DFT results

crystal	method	remark	result
monoclinic Nb6C5(11-1) on top of cubic Cu3Au(111)	r²SCAN+rVV10	-	work of separation 3.06 J/m^2; minimum atom–atom distance between film and substrate 1.95 Å; work function of Nb6C5 minus that of Cu3Au -1.48 eV
cubic HfO2(110) on top of orthorhombic Sc2S3(001)	r²SCAN+rVV10	-	work of separation 1.66 J/m^2; minimum atom–atom distance between film and substrate 1.94 Å; interface dipole -0.69 eV
tetragonal MoSi2(001) on top of bcc Mo(100)	r²SCAN+rVV10	-	work of separation 5.67 J/m^2; minimum atom–atom distance between film and substrate 2.66 Å; work function of MoSi2 minus that of Mo 0.69 eV
hexagonal TaSi2(10-10) on top of orthorhombic Ag2GeS3(100)	r²SCAN+rVV10	this method failed a lab check: work of separation	work of separation 1.60 J/m^2
W(110) on V2C(111) (ζ-Fe2N structure)	r²SCAN+rVV10	-	work of separation 4.75 J/m^2; work of adhesion Wad (at most 2γ_metal) 4.75 J/m^2; equilibrium contact angle 78 deg; interfacial distance 1.68 Å
hexagonal Ti(10-10) on top of hexagonal BaNiO3(10-10)	r²SCAN+rVV10	this method failed a lab check: work of separation	work of separation 7.50 J/m^2
LaAlO3(11−20) covered by Zn(0001)	r²SCAN+rVV10	this method failed a lab check: a work of adhesion's change between two substrates	work of separation 0.81 J/m^2; work of adhesion Wad (at most 2γ_metal) 0.81 J/m^2; equilibrium contact angle 67 deg
Pm-3m ScAl3(111) on P63/mmc BN(0001)	r²SCAN+rVV10	this method failed a lab check: work of separation	work of separation 0.34 J/m^2
I4/m Ti5Te4(110) on P4mm BaTiO3(210)	r²SCAN+rVV10	this method failed a lab check: work of separation	work of separation 1.05 J/m^2
cubic SrPd2(100) on top of hexagonal PtSn(10-10)	r²SCAN+rVV10	-	work of separation 2.33 J/m^2; minimum atom–atom distance between film and substrate 2.67 Å; work function of SrPd2 minus that of PtSn -1.42 eV
Fm-3m Al(100) on R-3m PtTe(0001)	r²SCAN+rVV10	-	work of separation 0.81 J/m^2; minimum atom–atom distance between film and substrate 2.76 Å; work function of Al minus that of PtTe -0.36 eV
orthorhombic CuTe(001) on top of hexagonal Ta4AlC3(0001)	r²SCAN+rVV10	-	work of separation 1.61 J/m^2; minimum atom–atom distance between film and substrate 2.84 Å; work function of CuTe minus that of Ta4AlC3 -0.28 eV
Rh(111) on TiSi(210) (FeB structure)	r²SCAN+rVV10	this method failed its lab check	work of separation 4.82 J/m^2; work of adhesion Wad (at most 2γ_metal) 4.82 J/m^2; equilibrium contact angle 36 deg
Im-3m Nb(110) on Pm-3m ScPd3(110)	r²SCAN+rVV10	-	work of separation 4.07 J/m^2; minimum atom–atom distance between film and substrate 2.51 Å; work function of Nb minus that of ScPd3 0.25 eV
Fm-3m TbAs(100) on F-43m CdTe(100)	r²SCAN+rVV10	this method failed a lab check: work of separation	work of separation 0.59 J/m^2
I41/amd GdVO4(110) on Pna21 CdP2(010)	r²SCAN+rVV10	-	work of separation 0.48 J/m^2; minimum atom–atom distance between film and substrate 2.14 Å; interface dipole 0.52 eV
cubic TiIr3(100) on top of triclinic CaGe2O5(010)	r²SCAN+rVV10	this method failed a lab check: work of separation	work of separation 2.33 J/m^2
monoclinic Zn3Mo2O9(001) on top of hexagonal Si3N4(10-10)	r²SCAN+rVV10	-	work of separation 2.52 J/m^2; minimum atom–atom distance between film and substrate 1.64 Å; interface dipole -0.90 eV
tetragonal Ni2B(101) on top of cubic DyH2(111)	r²SCAN+rVV10	-	work of separation 3.20 J/m^2; minimum atom–atom distance between film and substrate 1.60 Å; work function of Ni2B minus that of DyH2 2.04 eV
cubic ZrO2(110) on top of hexagonal Mg3BN3(10-10)	r²SCAN+rVV10	-	work of separation 1.88 J/m^2; minimum atom–atom distance between film and substrate 1.98 Å; interface dipole 0.74 eV
tetragonal Zr3GeO8(001) on top of c-BN(100)	r²SCAN+rVV10	-	work of separation 4.59 J/m^2; minimum atom–atom distance between film and substrate 1.56 Å; interface dipole -3.52 eV
tetragonal CoSn2(110) on top of trigonal BaMg2As2(0001)	r²SCAN+rVV10	this method failed a lab check: work of separation	work of separation 1.01 J/m^2
pyrite-type CuS2(100) on top of anti-ThCr2Si2-type Gd2BiO2(001)	r²SCAN+rVV10	-	work of separation 2.91 J/m^2; minimum atom–atom distance between film and substrate 2.73 Å; work function of CuS2 minus that of Gd2BiO2 1.36 eV
cubic Mo3Si(111) on top of rhombohedral Ge4As2Te7(0001)	r²SCAN+rVV10	this method failed a lab check: work of separation	work of separation 2.73 J/m^2